With DFT (r2SCAN), we obtain for B_i in dysprosium oxide (space group Ia-3) (remark: this charge state isn't settled) a distance between B and its nearest neighbor O in the +3 charge state of 1.38 Å and a distance between B and its nearest neighbor O in the +2 charge state of 1.37 Å. With DD-RSH-CAM, we obtain for B_Al in YAG (YAG) (space group Ia-3d) (on the 24d site with 4 O neighbours at a mean 1.77 Å) (remark: this charge state isn't settled) a distance between B and its nearest neighbor O in the 0 charge state of 1.53 Å, a B off-site displacement, q = 0 of 0.00 Å, a distance between B and its nearest neighbor O in the -2 charge state of 1.52 Å and a B off-site displacement, q = -2 of 1.08 Å.